First-principles data

LDA predicts that monoclinic SrI2 (space group C2/m, monoclinic) has a magnetic moment per atom of 0.0 Bohr magnetons per atom.
PBEsol gives orthorhombic TiNiSi (space group Pnma, orthorhombic) a magnetic moment per atom of 0.0 Bohr magnetons per atom.